First-principles data

rhombohedral LiCo3Fe3Si4 (R3m) was studied in PET-OMat-S (machine-learned potential), where its C44 equals 65.05 GPa, its maximum zone-centre vibrational frequency of the computational cell equals 532.3 cm-1, its Poisson's ratio (Voigt–Reuss–Hill average) equals 0.298, its v_L (polycrystal) equals 6.889 km/s, its v_t (polycrystal) equals 3.695 km/s and its Debye temperature (elastic) equals 543.3 K.

Within MACE-MPA-0 (machine-learned potential), rhombohedral YLuO3 (R3c) is found to have a C44 of 73.52 GPa, a Poisson's ratio (Voigt–Reuss–Hill average) of 0.293, a v_L (polycrystal) of 5.733 km/s, a v_t (polycrystal) of 3.101 km/s and a Debye temperature (elastic) of 425.3 K.

Within MACE-MPA-0 (machine-learned potential), rhombohedral NbSi6C7 (R3m) is found to have a C44 of 109.7 GPa and a Poisson's ratio (Voigt–Reuss–Hill average) of 0.242.

Within PET-MAD-S 1.6 (machine-learned potential), hexagonal Ca3Ag3AsP2 (P-62m) is found to have a C44 of 44.36 GPa, a maximum zone-centre vibrational frequency of the computational cell of 259.3 cm-1, an alloy formation enthalpy from the P-62m parent compounds CaAgP and CaAgAs of -1.142 meV per atom, a Poisson's ratio (Voigt–Reuss–Hill average) of 0.248, a v_L (polycrystal) of 4.867 km/s and a v_t (polycrystal) of 2.818 km/s.